Calculated properties

At the r2SCAN+rVV10 level, the band of the torsion of OH bonded to Si (one mode per cell) at the reacting site before the step Hf-O-H* + ZrCl4 → Hf-O-ZrCl3* + HCl (earlier: HfCl4 binds at O-H and loses Cl as HCl, then H2O replaces the grafted group's Cl with OH, releasing HCl (three times)) on α-cristobalite SiO2(101) surface with 4.9 single silanol groups per nm² (1.6 nm² surface cell) (remark: not checked against measurements) shows an infrared intensity (per cell, field normal to the surface) of 16 km/mol.